Computed values

| Crystal | Method | Remark | Minimum adatom–Co distance in the ground-state adsorption geometry [Å] | Perpendicular height over the clean surface's highest atom, in the most favorable site [Å] | Bader charge at the most stable site [e] | Magnitude of the adatom's Hirshfeld magnetic moment (spin only) at the lowest-energy site [μ_B] |
|---|---|---|---|---|---|---|
| single Mo adatom on the Co(0001) surface alloy with 25 at.% Bi in the outermost layer | RPBE | the adatom is metastable, as it's lower once it enters or rearranges the surface; the added element's arrangement is assumed | 2.32 | 0.52 | 0.26 | 0.33 |